Simulation summary

Within LDA, Cs2H4AsP [Imm2] is found to have a bulk modulus of 18 GPa.